Simulation summary

crystal  space group  system  method  remark  result  experiment
Hf3Ge2  P4/mbm  Fe substituting for Ge, 1 in 12  DFT-HSE06  -  substitution energy 3.48 eV  -
Li  -  (0001) film, about 15 Å thick, with Mn for the outermost Li  DFT (LDA)  -  net spin moment 1.38 Bohr magnetons per atom  -
2H-NbSe2  P63/mmc  Mg substituting for Nb, 1 in 8  DFT-r2SCAN  doubtful: it includes the strain energy of another functional's geometry  substitution energy 1.73 eV  -
Cs2ZnSnTe2Se2  C2  -  r2SCAN+D3(BJ)+SOC  -  ΔH_f -0.88 eV atom⁻¹  -
TaRuCu2(100) surface  I4/mmm  7.3 Å film  r2SCAN+SOC  -  E_vac − E_F 4.61 eV  -
Fe2NiB2  P4/mbm  Al-on-Fe substitution, 1 in 16  DFT-PBEsol  -  length of lattice vector a 5.295 Å; c lattice constant 2.968 Å; average nearest-neighbor distance at the 6-coordinate dopant site 2.252 Å; atomic volume change ΔΩ/Ω_0 0.929 %  -
Ni2CuTe4S2  Cm  -  HSE06+D3(BJ)  -  ΔH_f -0.23 eV atom⁻¹  -
TaB2  P-3m1  Rh-on-Ta substitution, 1 in 18  optB88-vdW  doubtful: it includes the strain energy of another functional's geometry  substitution energy 1.51 eV  -
Zr5NbB5  C2/m  -  HSE03  -  density of states N(E) averaged over approximately E_F ± 0.4 eV 0.407 states/eV per atom  -
GaP  -  -  M05-2X  -  calculated maximum gap around the Fermi energy 4.572 eV; calculated E_gap (HOMO-LUMO) 4.572 eV  band gap = 2.24 eV (300 K)
Y2AgGe2  P4/mbm  neutral Ge-on-Ag antisite, 30-atom cell, from the pure elements  DFT-HSE06  doubtful: it includes the strain energy of another functional's geometry  defect formation energy 0.06 eV  -
CsRbTlBi  -  (010) film, about 9 Å thick (on the ordered crystal's own axes)  DFT-r2SCAN  -  ionization potential 2.45 eV  -